When tetragonal Ge1 O8 Zr3 [#121] (-2% uniaxial strain parallel to [110]) is calculated with rigid-ion Morse (force field), the energy difference ΔE with respect to the unstrained lattice is 2.795 meV per atom and the uniaxial stress σ (positive in tension) is -4.112 GPa. When orthorhombic B4 N1 Sb3 [#25] is calculated with PBE+D3 (remark: doubtful: it includes the strain energy of another functional's geometry), the enthalpy of formation is 0.53 eV atom⁻¹. When hexagonal Se1 Sn1 Te1 [#186] is calculated with rev-vdW-DF2, the atomic volume is 29.5 Å³/atom. When tetragonal As2 Ga4 N1 P1 [#82] (ε_biax = -1% in the (001) plane) is calculated with PBEsol, the cell parameter a is 5.278 angstrom, the cell length c is 10.57 angstrom, the mass density is 5.345 g/cm3, the ⟨dNN⟩ is 2.145 angstrom, the shortest bond length from P to its first coordination sphere is 2.334 angstrom and the longest P bond length in the first coordination shell is 2.334 angstrom.